Compound  Space group  Case  Functional  Remark  Result
ceria (CeO2)  Fm-3m  Cd on Ce's site  DD-RSH-CAM  this charge state isn't settled  closest cadmium–oxygen distance, charge state -2 2.46 Å; distance of the Cd atom from the lattice site, charge -2 0.00 Å
ZrO2  P42/nmc  Cd substitutional on Zr (Cd_Zr)  HSE06  -  closest cadmium–oxygen distance, charge state 0 2.20 Å; distance of the Cd atom from the lattice site, charge 0 0.12 Å; closest cadmium–oxygen distance, charge state -2 2.22 Å; distance of the Cd atom from the lattice site, charge -2 0.00 Å